Calculated properties

With r2SCAN, we obtain for ZnInPS (R3m, No. 160) (gap: HSE06, wavelength: 589, thickness: 500) a calculated Kane energy at the minimum direct band gap of 3.23 eV. Calculations on BiMg2VO6 (Cmcm, No. 63) (gap: HSE06, wavelength: 589, thickness: 500) with r2SCAN yield a calculated Kane energy at the minimum direct band gap of 0.35 eV. Calculations on thallium indium disulfide-III (P63/mmc, No. 194) (gap: HSE06, wavelength: 589, thickness: 500) with r²SCAN+rVV10 yield a calculated Kane energy at the minimum direct band gap of 0.09 eV. Calculations on antiperovskite Ca3SbN (gap: HSE06, wavelength: 589, thickness: 500) with r2SCAN yield a calculated Kane energy at the minimum direct band gap of 1.69 eV. With r2SCAN, we obtain for wurtzite-stannite Cu2CdSiSe4 (gap: HSE06, wavelength: 589, thickness: 500) a calculated Kane energy at the minimum direct band gap of 1.25 eV. With r2SCAN, we obtain for bixbyite In2O3 (Ia-3) (gap: HSE06, wavelength: 589, thickness: 500) a calculated Kane energy at the minimum direct band gap of 0.00 eV. With r2SCAN, we obtain for potassium metatitanate (Cmcm, No. 63) (gap: HSE06, wavelength: 589, thickness: 500) a calculated Kane energy at the minimum direct band gap of 0.42 eV. With r2SCAN, we obtain for Cs2SiS3 (C2/m, No. 12) (gap: HSE06, wavelength: 589, thickness: 500) a calculated Kane energy at the minimum direct band gap of 0.00 eV. With r²SCAN+U, we obtain for Co15Sn(CO3)16 (R-3, No. 148) (gap: HSE06, wavelength: 589, thickness: 500) a calculated Kane energy at the minimum direct band gap of 0.04 eV.